Calculated properties

| Formula | Symmetry | Functional | Result |
|---|---|---|---|
| PbSnF8 | C2/m | HSE | calculated smallest valence-to-conduction band separation at the same k-point 4.17 eV; bandgap calculated with spin–orbit coupling (SOC) 4.15 eV |
| Cd4Al6Te13 | I-43m | HSE | calculated smallest valence-to-conduction band separation at the same k-point 1.24 eV |
| NiZrW3O12 | R-3 | HSE | calculated smallest valence-to-conduction band separation at the same k-point 5.03 eV; crystallographic density Dx 4.64 g/cc; energy relative to competing phases -1 meV atom⁻¹ |
| Ca3Ga2Te2O12 | I-42d | HSE | calculated smallest valence-to-conduction band separation at the same k-point 3.38 eV |
| Ac2Ti3O9 | P-3m1 | HSE | calculated smallest valence-to-conduction band separation at the same k-point 3.46 eV |
| In2SiS3 | P-1 | HSE | calculated smallest valence-to-conduction band separation at the same k-point 2.08 eV |
| BS | P-3c1 | HSE | calculated smallest valence-to-conduction band separation at the same k-point 3.47 eV |
| KNa2Ge3S6 | P-1 | HSE | calculated smallest valence-to-conduction band separation at the same k-point 2.78 eV; bandgap calculated with spin–orbit coupling (SOC) 2.78 eV; crystallographic density Dx 2.55 g/cc; energy relative to competing phases 14 meV atom⁻¹ |
| Ba2HfS4 | I4/mmm | HSE | calculated smallest valence-to-conduction band separation at the same k-point 1.79 eV; bandgap calculated with spin–orbit coupling (SOC) 1.63 eV |
| GdLuO3 | Pnma | HSE | calculated smallest valence-to-conduction band separation at the same k-point 6.08 eV |
| BeZnSi2As4 | I-4 | HSE | calculated smallest valence-to-conduction band separation at the same k-point 1.76 eV |
| BaMg4Te5 | P2_13 | HSE | calculated smallest valence-to-conduction band separation at the same k-point 3.06 eV |
| ZrTi3O8 | Pca2_1 | HSE | calculated smallest valence-to-conduction band separation at the same k-point 4.32 eV |
| Sb5O6Cl3 | R-3 | HSE | calculated smallest valence-to-conduction band separation at the same k-point 4.58 eV; crystallographic density Dx 1.84 g/cc |
| ZnWO4 | P2/c | HSE | calculated smallest valence-to-conduction band separation at the same k-point 4.44 eV |
| RaBaWO5 | Pnma | HSE | calculated smallest valence-to-conduction band separation at the same k-point 4.30 eV |